antiperovskite Ca₃SnO (+1.5% biaxial strain in the (111) plane, other dimensions held) was studied in rev-vdW-DF2 (remark: without LO-TO splitting), where its top zone-centre optical mode equals 316 cm⁻¹.
Within DFT-HSE06, intermetallic Co₂NiAl₃ [No. 12] (remark: without LO-TO splitting) is found to have a top zone-centre optical mode of 408 cm⁻¹.
Within Stillinger-Weber (force field), Cd1 Hg2 S5 Se1 Zn3 [No. 8] (+1.2% biaxial strain in the (001) plane) (remark: without LO-TO splitting) is found to have a top zone-centre optical mode of 442 cm⁻¹.
B1 In3 P4 [No. 115] was studied in MACE-MPA-0 (machine-learned potential) (remark: without LO-TO splitting), where its top zone-centre optical mode equals 437 cm⁻¹.